Computed values

According to r2SCAN, Nb at the Si position in 4H-SiC (Si(k) site, total magnetization 1 μ_B (q = 0) and 2 μ_B (q = -1)) (remark: such values missed their lab check) has an emission width at 0 K (hole capture at charge -1) of 0.33 eV. According to DD-r2SCAN, a H interstitial in monoclinic ZrO2 (total magnetic moment 1 μB for q = 0 and 0 μB for q = -1, metastable configuration at q = 0) (remark: one charge is never the lowest (negative U); the host also self-traps holes; such values missed their lab check) has an emission width at 0 K (hole capture at charge -1) of 0.60 eV. According to HISS, interstitial Cu in monoclinic HfO2 (P21/c) (net spin 0 μB at charge +3 and 1 μB at charge +2) (remark: such values missed their lab check) has an emission width at 0 K (electron capture at charge +3) of 0.62 eV. At the HSE06 level, Rh at the Ga position in InGaZnO4 (P2/m) (ordered cations, spin moment of 0 μB in the +2 charge state and 1 μB in the +1 charge state) (remark: such values missed their lab check) shows an emission width at 0 K (electron capture at charge +2) of 0.54 eV.